1. transition state of the gas-phase protolysis Ti(N(CH3)2)4 + NH3 → Ti(N(CH3)2)3(NH2) + HN(CH3)2, singlet-state reaction: ωB97X-D3(BJ) Ti-N distance (breaking bond) 2.15 Å, Ti-N Mayer bond order (breaking bond) 0.58, H-N distance (breaking bond) 1.30 Å, H-N Mayer bond order (breaking bond) 0.48, Ti-N distance (forming bond) 2.21 Å, Ti-N Mayer bond order (forming bond) 0.63
2. amorphous Si4O5N2, reaction Si-O + H2O → Si-OH + H-O of one molecule with one Si-O bond, at one 1.64 Å bond picked for a low transition state, with the attacked Si bonded to 3 O and 1 N, and the leaving O to 2 Si at an angle of 94° to the bond: r²SCAN on r²SCAN+rVV10 geometries (remark: barely checked against measurements; a learned potential made the glass; probably about 0.2 eV too low, to judge by coupled cluster on molecules) transition-state energy (relative to the free gas and the empty glass) 0.40 eV, activation barrier (from the molecule's lowest state beside the bond) 0.79 eV
3. bimolecular gas-phase exchange SiBr4 + AlCl3 → SiBr3Cl + AlBrCl2: PW6B95-D3(BJ)//ωB97X-D3(BJ) (remark: not checked against measurements) reaction enthalpy at 298 K -3.9 kJ/mol
4. the reaction Al(CH3)Cl2* → AlCl2* + CH3* on Mo(111): harmonic transition-state theory on RPBE//rev-vdW-DF2 log10 of the forward rate constant in s⁻¹ (200 °C) 5.8, log10 of the forward rate constant in s⁻¹ (300 °C) 7.0, log10 of the forward rate constant in s⁻¹ (400 °C) 7.8, log10 of the backward rate constant in s⁻¹ (300 °C, per site at unit coverages) 7.9, log10 of the reaction probability per collision from the gas (300 °C) 0.0
5. oxygen at the coincidence-lattice interface between Mo(110) and the Si-terminated (111) face of cubic 3C-SiC, most stable site, solute coverage 1 atom per 0.84 nm², 6:5 coincidence cell, 19.5° rotation, SiC strained 2.3% and 0.2%: r²SCAN (remark: an idealized interface, with no sites tried inside the SiC) shortest O-Si distance from the solute 1.65 Å, shortest O-Mo distance from the solute 2.12 Å, Bader charge of the O solute -1.50 e, Voronoi volume of the O solute 12.3 Å³
6. reaction Ta((CH3)3CNH)(NH3)* → Ta((CH3)3CN)(NH3)* + H* on N-terminated ε-TaN(10-11): harmonic transition-state theory on RPBE//rev-vdW-DF2 (remark: the barrier may be too low, as DFT didn't follow the whole path) log10 of the forward rate constant in s⁻¹ (200 °C) 10.8, log10 of the forward rate constant in s⁻¹ (300 °C) 11.3, log10 of the forward rate constant in s⁻¹ (400 °C) 11.6, log10 of the backward rate constant in s⁻¹ (300 °C, per site at unit coverages) 3.7
7. the (22-45)[1-100] symmetric tilt grain boundary in hcp Hf: RPBE (remark: the same calculation in r2SCAN missed its lab check; may depend on the cell's size; the boundary is a wide layer) grain boundary energy 0.860 J/m²
8. gaseous NClBr2, name: dibromochloroamine: B2GP-PLYP-D3(BJ)//ωB97X-D3(BJ) vertical ionization energy 9.88 eV
9. S-doped InP (F-43m, 6.1×10²⁰ cm⁻³, 3.12% of P sites substituted), neutral dopant repeated periodically, cell clamped at the dopant-free r2SCAN+rVV10 lattice, SO coupling ignored: TASK on r²SCAN geometries (remark: the same calculation in HSE06 missed its lab check; the sampled k-points may miss some valleys) rise of the absorption edge (undoped host with as many electrons in jellium) 0.792 eV, optical effective mass (undoped host with as many electrons in jellium) 0.281 m_e, unscreened plasma energy (undoped host with as many electrons in jellium) 1.73 eV
10. 4-layer stack of H-MoTe2 in AbA BaB AbA BaB stacking, site order: bottom to top, uppercase = anion: r²SCAN+rVV10 spacing between the facing atomic planes of layers 1 and 2 (from the bottom) 3.529 Å, spacing between the facing atomic planes of layers 2 and 3 (from the bottom) 3.526 Å, spacing between the facing atomic planes of layers 3 and 4 (from the bottom) 3.529 Å
11. a-C:H network whose H atomic fraction is 36% (represented by C96H54), reaction C=C + H2O → C(OH)-CH of one molecule with one C=C bond, at one 1.33 Å bond picked as typical, with the attacked C bonded to 3 C, and the double bond's other C to 3 C at angles of 108° and 125° to the bond: PBE0-D3(BJ) on r²SCAN+rVV10 geometries (remark: not checked against measurements; the glass is a bond-switching model) energy of the molecule beside the bond before it reacts (relative to the free gas and the empty glass) -0.14 eV
12. gas-phase reaction Rh(hfac)3 + H2 → RhH(hfac)2 + Hhfac, hfac: hexafluoroacetylacetonato: r²SCAN-D4//PBE0-D3(BJ) (remark: not checked against measurements; oxidative addition wasn't searched) activation enthalpy at 298 K (one step, from separated reactants) 153.7 kJ/mol
13. reactant complex of the gas-phase reaction Ru(chd)(CO)2 + Si(OH)(OSiH3)3 → RuH(OSi(OSiH3)3)(chd)(CO)2, singlet; second reactant: a molecular model of a lone silanol; surface modeled: silica; chd: 1,3-cyclohexadiene: r²SCAN-D4//ωB97X-D3(BJ) (remark: not checked against measurements) enthalpy at 298 K relative to the separated reactants -124.8 kJ/mol
14. surface reaction Ti(NH3)Cl2_ads → Ti(NH3)Cl_ads + Cl_ads on TiN(100), N/Ti termination: harmonic transition-state theory on rev-vdW-DF2 (remark: this method missed its lab check on barriers) log10 of the forward rate constant in s⁻¹ (200 °C) 1.2, log10 of the forward rate constant in s⁻¹ (300 °C) 3.3, log10 of the forward rate constant in s⁻¹ (400 °C) 4.7
15. surface reaction SiF3_ads → SiF2_ads + F_ads on NiSi(111), Ni/Si termination: harmonic transition-state theory on r²SCAN+rVV10//rev-vdW-DF2 (remark: the same calculation in rev-vdW-DF2 missed its lab check on barriers) log10 of the forward rate constant in s⁻¹ (200 °C) 6.0, log10 of the forward rate constant in s⁻¹ (300 °C) 7.2, log10 of the forward rate constant in s⁻¹ (400 °C) 7.9, log10 of the backward rate constant in s⁻¹ (300 °C, per site at unit coverages) 4.3
16. hexagonal lanthanum sesquioxide in P-3m1, aluminum replacing lanthanum, charge +1, spin 1/2, about Cs symmetry, nucleus: Al with 4 O at 1.80 to 1.81 Å, part of the defect, 3.39 Å from the atom with the most spin: HSE (remark: the isotropic part lacks core polarization) isotropic ²⁷Al hyperfine coupling a -1.66 MHz, axial ²⁷Al hyperfine coupling b (A∥ = a + 2b) 0.49 MHz